Relaxed structures from a DFT study of interstitial Zr at the 90° Shockley partial in Si (Fd-3m)

They can include metastable forms and reference structures, such as a clean host or a free molecule. Learned potentials proposed many of the starting structures, and made any amorphous part.

The defect in the dipole's cell (Si576Zr), relaxed in r2SCAN:
577
Lattice="18.8433 -18.9121 -0.0004 21.0148 18.9121 -0.0003 0 0 15.3992" pbc="T T T"
Si 16.463 -12.99 0.04
Si 23.087 -12.998 0.047
Si 18.677 -12.208 0.038
Si 25.259 -12.163 0.043
Si 11.951 -9.82 0.027
Si 18.636 -9.85 0
Si 25.226 -9.83 -0.001
Si 7.475 -6.656 0.048
Si 9.705 -5.786 0.046
Si 30.836 3.478 0.02
Si 30.778 5.864 0.03
Si 32.996 6.707 0.036
Si 26.26 9.054 0.007
Si 21.786 9.845 -0.002
Si 28.498 9.857 0.03
Si 15.158 12.177 0.026
Si 21.752 12.206 0.033
Si 17.334 13.003 0.031
Si 23.968 12.991 0.044
Si 21.012 -16.157 0.095
Si 16.567 -15.349 0.076
Si 9.694 -3.371 0.068
Si 5.065 -2.753 0.104
Si 31.737 -2.811 0.053
Si 26.008 -0.49 0.108
Si 31.459 -0.455 0.148
Si 35.371 2.765 0.08
Si 8.651 2.894 0.131
Si 4.345 3.562 0.1
Si 17.237 15.356 0.073
Si 23.869 15.352 0.083
Si 19.415 16.16 0.083
Si 37.945 -0.394 0.166
Si 2.484 0.398 0.181
Si 35.686 0.405 0.202
Si 4.74 -0.397 0.255
Si 9.093 0.615 0.534
Si 11.362 0.627 1.43
Si 28.001 -0.696 1.478
Si 15.741 -0.398 1.702
Si 19.883 -3.553 1.85
Si 13.145 -3.473 1.83
Si 28.531 -2.941 1.84
Si 22.113 -2.753 1.849
Si 15.444 -2.743 1.83
Si 22.365 -0.402 1.811
Si 18.002 0.39 1.773
Si 24.602 0.373 1.781
Si 18.279 2.739 1.831
Si 24.987 2.71 1.841
Si 11.779 2.909 1.789
Si 27.309 3.432 1.824
Si 13.994 3.596 1.81
Si 14.054 5.935 1.849
Si 21.932 -9.869 1.927
Si 15.297 -9.837 1.928
Si 28.518 -9.8 1.875
Si 17.527 -9.059 1.921
Si 24.124 -9.074 1.922
Si 30.724 -6.786 1.867
Si 17.552 -6.697 1.884
Si 24.122 -6.742 1.891
Si 26.322 -6.004 1.882
Si 13.083 -5.853 1.882
Si 19.782 -5.912 1.882
Si 32.89 -5.946 1.938
Si 26.349 -3.693 1.852
Si 20.513 3.541 1.851
Si 27.361 5.829 1.88
Si 20.631 5.901 1.877
Si 29.612 6.631 1.947
Si 16.26 6.704 1.87
Si 22.866 6.69 1.886
Si 9.688 6.796 1.867
Si 16.278 9.049 1.904
Si 22.899 9.055 1.918
Si 11.9 9.81 1.871
Si 25.13 9.842 1.933
Si 18.475 9.852 1.915
Si 17.699 -16.148 2.008
Si 19.895 -15.359 2.011
Si 13.103 -13.007 1.971
Si 19.785 -13.006 1.969
Si 15.328 -12.208 1.961
Si 21.981 -12.217 1.967
Si 10.818 -9.022 1.954
Si 10.826 -6.619 1.96
Si 6.317 -5.889 1.978
Si 32.819 -3.6 1.977
Si 6.244 -3.517 2.015
Si 34.965 -2.753 1.998
Si 8.465 -2.651 2.029
Si 31.968 2.695 1.998
Si 5.444 2.763 2.035
Si 34.196 3.533 1.998
Si 7.571 3.656 2.043
Si 7.511 5.987 1.974
Si 29.614 9.034 1.955
Si 18.435 12.207 1.95
Si 25.106 12.213 1.964
Si 20.635 12.998 1.961
Si 20.53 15.354 2.001
Si 22.729 16.145 2.014
Si 1.411 -0.406 2.097
Si 34.535 -0.413 2.113
Si 39.018 0.405 2.082
Si 32.207 0.332 2.229
Si 5.809 0.417 2.204
Si 8.089 -0.314 2.392
Si 12.376 -0.305 3.426
Si 27.789 0.332 3.575
Si 14.669 0.404 3.604
Si 12.023 -2.646 3.746
Si 19.061 -0.404 3.715
Si 25.555 -0.402 3.746
Si 21.306 0.402 3.736
Si 14.996 2.748 3.73
Si 10.777 3.757 3.74
Si 14.168 -9.05 3.848
Si 20.846 -9.063 3.847
Si 27.421 -9.07 3.811
Si 27.412 -6.756 3.803
Si 14.193 -6.669 3.811
Si 20.866 -6.706 3.814
Si 29.624 -6.056 3.78
Si 16.446 -5.906 3.804
Si 23.075 -5.909 3.811
Si 29.617 -3.75 3.753
Si 23.164 -3.555 3.783
Si 16.542 -3.543 3.763
Si 18.8 -2.758 3.77
Si 25.375 -2.767 3.763
Si 28.368 2.643 3.773
Si 21.612 2.751 3.767
Si 17.218 3.536 3.759
Si 23.882 3.536 3.763
Si 17.325 5.893 3.791
Si 23.978 5.899 3.804
Si 10.782 6.062 3.78
Si 13 6.741 3.779
Si 19.541 6.694 3.805
Si 26.236 6.657 3.807
Si 26.261 9.043 3.846
Si 12.998 9.062 3.797
Si 19.57 9.054 3.836
Si 15.191 9.849 3.826
Si 21.787 9.844 3.847
Si 21.014 -16.16 3.942
Si 16.561 -15.353 3.925
Si 16.46 -12.994 3.89
Si 23.085 -13.002 3.898
Si 18.674 -12.21 3.888
Si 25.257 -12.17 3.895
Si 11.929 -9.85 3.878
Si 18.634 -9.851 3.852
Si 25.222 -9.839 3.851
Si 7.474 -6.657 3.898
Si 9.704 -5.788 3.896
Si 9.694 -3.373 3.918
Si 31.743 -2.872 3.932
Si 35.363 2.759 3.929
Si 30.716 3.374 3.895
Si 4.346 3.559 3.949
Si 30.717 5.792 3.887
Si 32.95 6.662 3.889
Si 28.496 9.856 3.878
Si 15.151 12.188 3.857
Si 21.752 12.205 3.881
Si 17.33 13.005 3.876
Si 23.967 12.992 3.893
Si 17.227 15.358 3.917
Si 23.87 15.352 3.931
Si 19.407 16.159 3.926
Si 5.066 -2.753 3.952
Si 37.913 -0.398 3.99
Si 2.485 0.396 4.026
Si 35.637 0.395 4.02
Si 8.652 2.893 3.98
Si 4.742 -0.398 4.103
Si 31.246 -0.596 4.267
Si 9.096 0.616 4.383
Si 29.01 -0.634 5.27
Si 11.364 0.628 5.281
Si 15.738 -0.397 5.559
Si 17.997 0.393 5.635
Si 11.777 2.909 5.641
Si 28.52 -9.809 5.732
Si 30.724 -6.786 5.714
Si 17.549 -6.698 5.735
Si 24.152 -6.708 5.736
Si 13.082 -5.855 5.732
Si 19.779 -5.91 5.734
Si 26.356 -5.939 5.717
Si 19.879 -3.552 5.703
Si 26.404 -3.602 5.686
Si 13.144 -3.474 5.68
Si 28.618 -2.912 5.659
Si 15.443 -2.743 5.682
Si 22.109 -2.749 5.705
Si 22.341 -0.396 5.678
Si 24.568 0.41 5.674
Si 18.289 2.742 5.68
Si 24.956 2.747 5.701
Si 20.53 3.543 5.696
Si 27.26 3.487 5.695
Si 13.991 3.595 5.662
Si 14.054 5.934 5.699
Si 20.635 5.903 5.726
Si 27.336 5.864 5.741
Si 16.259 6.706 5.717
Si 22.87 6.692 5.734
Si 9.69 6.789 5.721
Si 16.277 9.052 5.746
Si 11.9 9.809 5.722
Si 13.097 -13.016 5.816
Si 19.791 -13 5.817
Si 15.323 -12.211 5.808
Si 21.987 -12.207 5.816
Si 21.944 -9.854 5.776
Si 15.293 -9.841 5.777
Si 17.524 -9.06 5.771
Si 10.814 -9.025 5.804
Si 24.139 -9.05 5.77
Si 10.825 -6.621 5.809
Si 32.903 -5.977 5.795
Si 6.317 -5.89 5.827
Si 32.839 -3.644 5.841
Si 31.962 2.664 5.842
Si 34.185 3.525 5.841
Si 7.511 5.984 5.825
Si 29.596 6.63 5.801
Si 29.61 9.034 5.803
Si 22.9 9.055 5.768
Si 25.133 9.836 5.776
Si 18.475 9.852 5.763
Si 18.435 12.207 5.795
Si 25.107 12.209 5.81
Si 20.634 12.999 5.807
Si 20.53 15.355 5.844
Si 17.705 -16.147 5.851
Si 19.901 -15.356 5.857
Si 6.245 -3.518 5.864
Si 34.974 -2.761 5.852
Si 8.465 -2.651 5.878
Si 1.403 -0.408 5.934
Si 39.004 0.402 5.909
Si 5.444 2.762 5.884
Si 7.572 3.654 5.893
Si 22.729 16.145 5.86
Si 34.601 -0.413 5.985
Si 32.313 0.316 6.12
Si 5.813 0.416 6.05
Si 8.091 -0.314 6.24
Si 12.375 -0.305 7.279
Si 28.036 0.314 7.285
Si 25.743 -0.404 7.497
Si 14.669 0.406 7.46
Si 27.414 -6.733 7.646
Si 29.633 -6.053 7.633
Si 29.636 -3.747 7.603
Si 16.542 -3.542 7.615
Si 23.19 -3.54 7.626
Si 18.801 -2.756 7.624
Si 25.411 -2.747 7.607
Si 12.022 -2.646 7.596
Si 19.063 -0.404 7.577
Si 21.31 0.404 7.609
Si 14.999 2.75 7.579
Si 28.409 2.654 7.59
Si 21.608 2.755 7.627
Si 17.221 3.539 7.605
Si 23.873 3.549 7.632
Si 10.775 3.754 7.593
Si 17.325 5.897 7.64
Si 10.782 6.058 7.634
Si 12.999 6.74 7.629
Si 13 9.06 7.647
Si 16.466 -12.989 7.735
Si 23.088 -12.998 7.746
Si 18.679 -12.204 7.735
Si 25.26 -12.165 7.743
Si 11.933 -9.846 7.726
Si 18.64 -9.845 7.699
Si 25.225 -9.832 7.698
Si 20.853 -9.055 7.695
Si 27.42 -9.053 7.656
Si 14.171 -9.047 7.697
Si 7.474 -6.655 7.747
Si 14.194 -6.667 7.661
Si 20.878 -6.697 7.661
Si 16.447 -5.904 7.655
Si 23.092 -5.896 7.657
Si 9.704 -5.786 7.745
Si 30.74 3.388 7.738
Si 30.728 5.802 7.73
Si 23.973 5.911 7.664
Si 19.543 6.694 7.654
Si 26.228 6.678 7.67
Si 32.958 6.669 7.736
Si 19.571 9.053 7.684
Si 26.257 9.057 7.703
Si 15.197 9.833 7.678
Si 21.786 9.847 7.694
Si 28.495 9.86 7.727
Si 15.165 12.166 7.711
Si 21.751 12.206 7.727
Si 17.339 12.998 7.726
Si 23.969 12.988 7.741
Si 21.016 -16.157 7.789
Si 16.572 -15.349 7.767
Si 9.693 -3.371 7.768
Si 31.774 -2.896 7.79
Si 5.066 -2.754 7.8
Si 37.952 -0.397 7.845
Si 35.379 2.761 7.767
Si 8.65 2.893 7.832
Si 4.348 3.562 7.797
Si 23.871 15.349 7.779
Si 17.242 15.351 7.765
Si 19.42 16.156 7.775
Si 4.743 -0.398 7.945
Si 2.49 0.398 7.862
Si 35.697 0.403 7.877
Si 31.354 -0.61 8.134
Si 9.091 0.615 8.235
Si 29.102 -0.639 9.107
Si 11.358 0.626 9.132
Si 15.743 -0.397 9.415
Si 26.413 -3.582 9.547
Si 13.144 -3.472 9.53
Si 19.897 -3.545 9.548
Si 28.634 -2.905 9.514
Si 15.443 -2.741 9.533
Si 22.444 -0.395 9.504
Si 18.006 0.393 9.495
Si 24.717 0.403 9.452
Si 18.283 2.743 9.531
Si 24.999 2.749 9.542
Si 11.778 2.907 9.491
Si 27.299 3.48 9.524
Si 13.992 3.598 9.512
Si 15.301 -9.833 9.625
Si 21.949 -9.849 9.624
Si 28.518 -9.799 9.578
Si 17.531 -9.054 9.619
Si 24.144 -9.044 9.618
Si 30.733 -6.787 9.566
Si 17.559 -6.692 9.583
Si 24.158 -6.701 9.586
Si 32.918 -5.994 9.645
Si 13.083 -5.852 9.581
Si 19.791 -5.905 9.582
Si 26.362 -5.923 9.569
Si 22.134 -2.743 9.551
Si 20.52 3.545 9.551
Si 14.053 5.937 9.551
Si 20.633 5.905 9.58
Si 27.355 5.858 9.583
Si 29.611 6.638 9.646
Si 16.26 6.705 9.57
Si 22.865 6.703 9.588
Si 9.687 6.797 9.569
Si 16.279 9.049 9.603
Si 22.896 9.064 9.619
Si 11.902 9.808 9.571
Si 18.478 9.849 9.613
Si 25.131 9.839 9.634
Si 18.44 12.202 9.646
Si 17.713 -16.142 9.698
Si 19.907 -15.35 9.705
Si 13.111 -13.005 9.662
Si 19.796 -12.996 9.665
Si 15.335 -12.203 9.655
Si 21.992 -12.202 9.664
Si 10.819 -9.019 9.652
Si 10.826 -6.616 9.657
Si 6.316 -5.887 9.677
Si 32.872 -3.666 9.69
Si 6.242 -3.516 9.714
Si 34.997 -2.763 9.699
Si 8.463 -2.651 9.728
Si 32.001 2.679 9.676
Si 5.441 2.763 9.734
Si 34.216 3.536 9.679
Si 7.569 3.656 9.743
Si 7.51 5.987 9.674
Si 29.615 9.04 9.65
Si 25.106 12.212 9.666
Si 20.639 12.995 9.658
Si 20.536 15.351 9.695
Si 22.734 16.144 9.709
Si 1.433 -0.405 9.779
Si 34.661 -0.409 9.829
Si 39.053 0.411 9.751
Si 5.803 0.416 9.901
Si 32.395 0.34 9.96
Si 8.083 -0.314 10.091
Si 12.37 -0.305 11.127
Si 28.13 0.351 11.079
Si 25.771 -0.449 11.339
Si 14.661 0.406 11.306
Si 29.66 -3.746 11.449
Si 12.021 -2.646 11.446
Si 19.112 -0.404 11.419
Si 21.389 0.4 11.442
Si 14.998 2.75 11.429
Si 28.527 2.729 11.404
Si 10.775 3.757 11.44
Si 18.641 -9.845 11.549
Si 25.226 -9.828 11.548
Si 20.853 -9.058 11.545
Si 14.182 -9.035 11.546
Si 27.421 -9.046 11.505
Si 14.202 -6.658 11.509
Si 20.876 -6.704 11.511
Si 27.417 -6.724 11.497
Si 29.638 -6.051 11.482
Si 16.455 -5.898 11.502
Si 23.086 -5.909 11.508
Si 23.181 -3.561 11.478
Si 16.551 -3.536 11.461
Si 18.813 -2.753 11.468
Si 25.389 -2.763 11.476
Si 21.624 2.756 11.468
Si 17.22 3.54 11.458
Si 23.878 3.55 11.455
Si 17.324 5.897 11.493
Si 23.978 5.91 11.505
Si 10.781 6.061 11.481
Si 12.998 6.745 11.481
Si 19.54 6.697 11.506
Si 26.238 6.659 11.514
Si 12.997 9.068 11.502
Si 19.57 9.056 11.538
Si 15.197 9.836 11.534
Si 21.013 -16.156 11.642
Si 16.585 -15.341 11.616
Si 16.474 -12.983 11.584
Si 23.087 -12.996 11.597
Si 18.685 -12.202 11.584
Si 25.259 -12.162 11.593
Si 11.946 -9.827 11.574
Si 7.474 -6.653 11.597
Si 9.704 -5.785 11.594
Si 9.692 -3.371 11.617
Si 31.805 -2.905 11.62
Si 35.396 2.771 11.613
Si 30.814 3.437 11.576
Si 4.345 3.563 11.649
Si 30.76 5.834 11.573
Si 32.983 6.694 11.582
Si 26.264 9.047 11.556
Si 21.786 9.847 11.55
Si 28.499 9.862 11.575
Si 15.166 12.17 11.574
Si 21.751 12.207 11.583
Si 17.343 12.993 11.577
Si 23.967 12.993 11.594
Si 17.25 15.343 11.616
Si 23.869 15.353 11.633
Si 19.426 16.155 11.625
Si 5.065 -2.752 11.652
Si 38.007 -0.393 11.678
Si 2.482 0.398 11.726
Si 35.784 0.42 11.693
Si 8.65 2.894 11.68
Si 4.738 -0.397 11.803
Si 31.429 -0.609 11.921
Si 9.089 0.616 12.084
Si 29.266 -0.68 12.987
Si 11.357 0.627 12.981
Si 15.745 -0.396 13.249
Si 18.009 0.393 13.319
Si 24.659 0.382 13.332
Si 11.776 2.908 13.34
Si 27.364 3.544 13.345
Si 28.519 -9.798 13.425
Si 30.724 -6.768 13.429
Si 17.555 -6.695 13.433
Si 24.162 -6.698 13.438
Si 19.784 -5.915 13.431
Si 26.365 -5.91 13.419
Si 13.087 -5.849 13.43
Si 19.884 -3.559 13.398
Si 26.419 -3.567 13.409
Si 13.147 -3.471 13.378
Si 28.653 -2.907 13.362
Si 22.12 -2.782 13.406
Si 15.447 -2.741 13.378
Si 22.427 -0.439 13.385
Zr 27.177 0.988 13.414
Si 18.292 2.742 13.376
Si 24.889 2.75 13.399
Si 20.532 3.544 13.394
Si 13.99 3.597 13.36
Si 14.053 5.935 13.399
Si 20.634 5.903 13.426
Si 16.258 6.705 13.422
Si 22.87 6.69 13.437
Si 9.688 6.797 13.417
Si 11.898 9.823 13.427
Si 13.125 -12.987 13.511
Si 19.792 -12.997 13.518
Si 15.345 -12.195 13.505
Si 21.989 -12.203 13.516
Si 15.304 -9.828 13.475
Si 21.948 -9.85 13.476
Si 17.532 -9.055 13.469
Si 10.826 -9.013 13.502
Si 24.144 -9.042 13.469
Si 10.829 -6.612 13.507
Si 32.911 -5.975 13.503
Si 6.317 -5.889 13.528
Si 34.994 -2.769 13.544
Si 32.034 2.706 13.514
Si 34.237 3.559 13.53
Si 27.368 5.904 13.462
Si 7.511 5.988 13.523
Si 29.638 6.651 13.495
Si 16.278 9.05 13.457
Si 22.9 9.054 13.47
Si 29.619 9.05 13.5
Si 25.133 9.837 13.482
Si 18.476 9.852 13.467
Si 18.438 12.206 13.503
Si 25.107 12.21 13.514
Si 20.636 13 13.513
Si 17.704 -16.144 13.556
Si 19.901 -15.353 13.56
Si 32.851 -3.643 13.557
Si 6.242 -3.517 13.566
Si 8.463 -2.651 13.578
Si 1.413 -0.404 13.648
Si 34.767 -0.404 13.621
Si 39.021 0.407 13.631
Si 5.442 2.764 13.585
Si 7.571 3.657 13.593
Si 20.533 15.356 13.551
Si 22.731 16.147 13.564
Si 32.564 0.384 13.685
Si 5.806 0.417 13.754
Si 8.085 -0.314 13.942
Si 12.375 -0.305 14.974
Si 14.67 0.405 15.15
Si 29.241 0.322 15.222
Si 27.414 -6.727 15.345
Si 29.629 -6.02 15.349
Si 29.618 -3.705 15.337
Si 23.18 -3.567 15.334
Si 16.546 -3.539 15.311
Si 18.805 -2.758 15.317
Si 25.383 -2.766 15.339
Si 12.023 -2.646 15.295
Si 19.074 -0.408 15.252
Si 21.327 0.4 15.283
Si 15 2.749 15.276
Si 28.597 2.656 15.341
Si 21.601 2.752 15.326
Si 17.223 3.537 15.303
Si 10.776 3.757 15.29
Si 17.325 5.895 15.341
Si 10.781 6.062 15.33
Si 12.999 6.742 15.328
Si 12.998 9.063 15.347
Si 20.848 -9.064 15.396
Si 14.185 -9.032 15.397
Si 27.422 -9.048 15.352
Si 14.202 -6.656 15.36
Si 20.87 -6.709 15.36
Si 16.453 -5.899 15.352
Si 23.08 -5.914 15.359
Si 23.857 3.526 15.351
Si 23.973 5.892 15.359
Si 19.541 6.695 15.354
Si 26.224 6.669 15.389
Si 19.571 9.054 15.387
Si 15.194 9.841 15.385
